HISS gives a substitutional chlorine impurity (Cl_O) in amorphous In-Ga-Zn-O of composition In:Ga:Zn = 2:1:1 (E_F − E_CBM = 0, vs. ½Cl2 and ½O2) (remark: a learned potential made the glass; not checked against measurements) a standard deviation over sites of the formation energy (charge +1) of 0.54 eV.
r²SCAN + Boltzmann transport with a constant mean free path predicts that B1 YTe (r2SCAN-optimized geometry) (remark: not checked against measurements; without dispersion, so weakly bound layers or chains may lie too far apart; the lattice has imaginary phonons at 295 K in one or more functionals) has a transverse orbital magnetoresistance Δρ/ρ (averaged over three axes, with field times mean free path at 100 T nm) of 0.89 %, a transverse orbital magnetoresistance Δρ/ρ (averaged over three axes, with field times mean free path at 1000 T nm) of 14 %, a longitudinal orbital magnetoresistance Δρ/ρ (averaged over three axes, with field times mean free path at 100 T nm) of 0.57 % and a longitudinal orbital magnetoresistance Δρ/ρ (averaged over three axes, with field times mean free path at 1000 T nm) of 3.9 %.